Calculated properties

Compound & Symmetry & System & Functional & Remark & Result & expt. \\
\hline
IrCuAl2 & P63mc & - & HSE & - & formation energy -0.6 eV per atom & - \\
InZrTi & P6₃/mmc, hexagonal & - & GGA-PBEsol & - & formation energy -0.3 eV per atom & - \\
InCuY & P6₃/mmc, hexagonal & - & SCAN+rVV10 & - & formation energy -0.5 eV per atom & - \\
arsenic triselenide & C2/m, monoclinic & -1.5% uniaxial strain along [010] & PBEsol+D3(BJ) & doubtful: the gap is so narrow that the bands may be crossed or inverted & calculated band gap 0.1 eV & unstrained As2Se3 (amorphous): optical gap = 1.7 eV (optical absorption edge) \\